DFT results

GaPtTm [Pnma, No. 62], (210) surface; RPBE; ΔE_ads of undissociated N2 at the RPBE level: -0.20 eV
TiZrPb2O6 [P4mm, No. 99]; HSE06; theoretical minimum direct band gap: 3.94 eV; theoretical band gap in the presence of spin-orbit coupling: 3.19 eV
Mo8Sc7MnBa16O48 [Fm-3m, No. 225]; r2SCAN+U; cell volume per atom: 14 Å³ per atom
thortveitite-type In2Si2O7; HSE06; theoretical minimum direct band gap: 4.85 eV
ZrGeO4 [P-421m, No. 113], (101) surface; r2SCAN; IP: 7.4 eV
Fe2Ba3O6 [R-3, No. 148]; r2SCAN+U; bulk modulus B: 82 GPa
Sr5Si3 [I4/mcm, No. 140], (001) surface; r2SCAN; surface energy: 0.8 J/m2
Al2CuAsSe2 [I-4m2, No. 119]; r2SCAN+rVV10; shear modulus μ: 34 GPa; elastic modulus: 89 GPa
CoB [Pnma]; r2SCAN; shear modulus μ: 164 GPa; elastic modulus: 422 GPa
GdCl2 [P63/mmc, No. 194]; r2SCAN+rVV10 (remark: the magnetic order is undecided); max. atomic moment: 7.30 μB; volume magnetization μ0M: 1.20 T; E(lowest non-FM order) − E(FM): 0.0 meV per magnetic atom
Li2ZnSnS4 [Pmn21]; r2SCAN+rVV10; net spin moment: 0.0 μB/atom
Ru4Ir3 [P63/m], (0001) surface; r2SCAN; surface energy: 2.8 J/m2
CdMgSi2As4 [I-4, No. 82]; r2SCAN+rVV10; shear modulus μ: 33 GPa; elastic modulus: 85 GPa
Zn6Ba2Si3 [P-62m, No. 189]; r2SCAN; cell volume per atom: 21 Å³ per atom
Mn2Co2GeSi [Pmc21]; r2SCAN; max. atomic moment: 3.50 μB; volume magnetization μ0M: 1.24 T; magnitude of the spin polarization at the Fermi level: 70 %; E(lowest non-FM order) − E(FM): 24 meV per magnetic atom
Cu2Sc6O [P21/c, No. 14]; r2SCAN; bulk modulus B: 87 GPa